Simulation summary

GGA-PBEsol predicts that MoV₂TaP₄ (#25) (remark: without LO-TO splitting) has a highest phonon wavenumber at q = 0 (without LO–TO splitting) of 423 cm⁻¹.

GGA-PBEsol gives PbAlLa₂ (#38) an average DOS within approximately ±0.2 eV of the Fermi level of 1.078 states/eV per atom, a mean Fermi velocity ⟨vF⟩ of 2.194 10⁵ m/s, a G_Hill of 24.94 GPa, a Hill Young's modulus EH of 64.72 GPa, a Poisson's ratio (Hill) of 0.297 and an isotropic aggregate VP of 3.519 km s⁻¹.

optB88-vdW predicts that NbCu3 (Pm-3m) (remark: without LO-TO splitting) has a highest phonon wavenumber at q = 0 (without LO–TO splitting) of 197 cm⁻¹.

r²SCAN gives TiNi2Al3 (P4/mmm) an average DOS within approximately ±0.2 eV of the Fermi level of 0.520 states/eV per atom, a Drude plasma energy ħω_p averaged over directions of 4.490 eV, a basal-plane Drude plasma energy ħω_p of 4.685 eV, an intraband plasma frequency ωp (E ∥ c) of 4.073 eV, a (ρλ)_avg over directions of 11.54 10⁻¹⁶ Ω m² and a basal-plane ρλ of 10.05 10⁻¹⁶ Ω m².

GGA-PBEsol predicts that Be2AsP7 (P1) has a softest optical mode frequency at q = 0 (negative if unstable) of 125.8 cm⁻¹.

GGA-PBEsol gives AgBa₂O₂I (#166) (remark: without LO-TO splitting) a highest phonon wavenumber at q = 0 (without LO–TO splitting) of 543 cm⁻¹.

DFT-LDA gives Zr2PdAl3 (R-3m) an average DOS within approximately ±0.2 eV of the Fermi level of 1.025 states/eV per atom.

OFR2 gives AlYMg (#194) a calculated E_gap of 0.0 eV.